Calculated properties

r²SCAN+U gives Cs2NiPdF6 (space group P4/mmm) a formation energy of -2.36 eV per atom.